Computed values

With HSE06 ΔSCF on r2SCAN+rVV10 geometries, we obtain for a surface In atom (bonded to 3 P, and to O of the adsorbate; 0.5 Å below the adsorbate-free surface's top heavy atom) beside intact adsorbed RuO4 on clean InP(110) (coverage 0.68 per nm²) (remark: its lab check passed, but had no case like this; partly dissociated, with a bond stretched by over 18%; its calibration, in a metal, may not carry over; at best metastable, as a reacted form is lower) a binding energy Eb of the indium 3d5/2 level with respect to the vacuum level of the surface without adsorbates (calibrated to one measured line) of 449.47 eV.

With r2SCAN ΔSCF on r2SCAN+rVV10 geometries, we obtain for a surface In atom (bonded to 5 O; 1.5 Å below the adsorbate-free surface's top heavy atom) beside the adsorbed product of the step O-H* + GaEt3 → O-GaEt2* + C2H6 on hydroxylated cubic bixbyite In₂O₃(111) (3.4 bridging OH/nm²) (coverage 0.56 per nm²) (remark: its lab check passed, but had no case like this; its calibration, in a metal, may not carry over; the product may have lower forms) a binding energy Eb of the indium 3d5/2 level with respect to the vacuum level of the surface without adsorbates (calibrated to one measured line) of 448.74 eV.